Calculated properties

Within HSE12, cubic ZrAuAl (space group F$\bar{4}$3m) (+2% biaxial strain in the (001) plane, other dimensions held) is found to have a calculated band gap E$_{g}$ of 0.9 eV.
Within PBEsol, tetragonal LaCu$_{2}$BiO$_{2}$S$_{2}$ (space group P4mm) is found to have a Hill-averaged shear modulus G$_{H}$ of 40.25 GPa, a Young's modulus (Voigt–Reuss–Hill average) of 105.6 GPa, an elastic stiffness constant C$_{11}$ of 177.8 GPa, an elastic stiffness constant C$_{12}$ of 61.66 GPa and an elastic stiffness constant C$_{13}$ of 66.57 GPa.
Within PBEsol, LaK₂RbCl₆ (space group R3) (+1.5% uniaxial deformation along [0001]) is found to have a lowest Γ-point phonon frequency excluding acoustic modes (imaginary reported as negative) of 51.07 1/cm, an ε$_{∞}$ (isotropic average) of 2.452, a static refractive index n(0) averaged over directions of 1.566 and a birefringence n$_{∥}$ − n$_{⊥}$ relative to the optic axis of -0.004.
Within r2SCAN+SOC, half-Heusler MgPtSn is found to have a volume of 21 Å^3/atom.
Within PET-OMat-S (machine-learned potential), antiperovskite Sr3SnO (space group Pm-3m) (remark: without LO-TO splitting) is found to have a highest optical phonon frequency at Γ of 223 1/cm.
orthorhombic La$_{2}$CuNi$_{2}$ (space group Immm) was studied in r2SCAN, where its volume equals 20 Å^3/atom.
CsRbMgSe2 (space group I-4m2) was studied in PBEsol, where its electron effective mass equals 0.23 m0.
tetragonal Nb$_{7}$Ir (space group I4/mmm) was studied in PBEsol, where its electronic DOS in a window of about ±0.2 eV centered on the Fermi energy equals 0.672 states/eV per atom, its Hill-averaged shear modulus G$_{H}$ equals 79.51 GPa, its Young's modulus (Voigt–Reuss–Hill average) equals 211.8 GPa, its elastic stiffness constant C$_{11}$ equals 308.5 GPa, its elastic stiffness constant C$_{12}$ equals 182.1 GPa and its elastic stiffness constant C$_{13}$ equals 143.2 GPa.
Within PBEsol, tetragonal Cu$_{2}$CaGeTe$_{4}$ (space group I$\bar{4}$2m) (-2.4% biaxial strain in the (100) plane) is found to have a volume of 29 Å^3/atom.
Na3Hg2In3Te8 (space group P-4) was studied in LDA, where its electron effective mass equals 0.09 m0.
Within PBEsol, orthorhombic PbMg$_{2}$ZnSeTe$_{3}$ (space group Amm2) is found to have a Hill-averaged shear modulus G$_{H}$ of 19.30 GPa, a Young's modulus (Voigt–Reuss–Hill average) of 50.46 GPa, a ν (Hill average) of 0.307, a longitudinal sound speed in the polycrystalline material of 3.338 km/s, a S-wave velocity of the polycrystalline material of 1.760 km/s and a Debye temperature from elastic wave velocities of 197.5 K.
orthorhombic LaCuZn$_{2}$Al (space group Imm2) was studied in PBEsol, where its lowest Γ-point phonon frequency excluding acoustic modes (imaginary reported as negative) equals 88.44 1/cm.